- amorphous In-Ga-Zn oxide (In:Ga:Zn = 1:1:4), O atom (of those within 4 Å) whose 1s level changes most at an O vacancy holding one H (charge +1): r2SCAN meta-GGA (remark: such values missed their lab check; a learned potential made the glass; some sites include a lasting rearrangement of the glass) ¹⁷O NMR quadrupolar coupling magnitude abs(C_Q), averaged over 12 sites 2.92 MHz, minimum magnitude of the ¹⁷O quadrupolar coupling constant C_Q over 12 sites 1.07 MHz, largest absolute ¹⁷O NQCC (C_Q) of 12 oxygen sites 5.55 MHz, ¹⁷O NQCC (C_Q) magnitude scatter (1σ, N = 12 sites) 1.42 MHz, 3-site mean of the magnitude of C_Q = eQV_zz/h for O-17 bound to 1 Ga and 3 Zn 3.05 MHz, 3-site mean of the magnitude of C_Q = eQV_zz/h for O-17 bound to 2 In and 2 Zn 2.44 MHz
- ScRu2 (P63/mmc): r2SCAN + spin-orbit coupling (remark: not checked against measurements) squared Drude plasma frequency (ħω_p)² along a 12.3 eV², ħ²ω_p² (Drude, E ∥ c) 21.9 eV²
- Mg-doped layered hexagonal ZnO (25% of cation sites, layers held flat), stress-free, one quasi-random Zn36Mg12O48 cell: r2SCAN meta-GGA (remark: not checked against measurements) energy relative to the wurtzite-type (B4) structure 71.2 meV per formula unit
- bare Mo(110), C atom (bonded to 3 H and N; 5.1 Å above the adsorbate-free surface's top heavy atom; one of 4 alike) of intact adsorbed Sn(NMe2)4, coverage 0.89 per nm²: r2SCAN on r2SCAN+rVV10 geometries (remark: at best metastable, as a reacted form is lower; the hole is probably overscreened in this small cell; a charge-transfer final state, so the main line may lie higher) final-state Bader charge of C, including the core-hole charge -0.75 e, gain in QTAIM electron population of the adsorbate due to the core hole (exaggerates the charge transfer) 0.63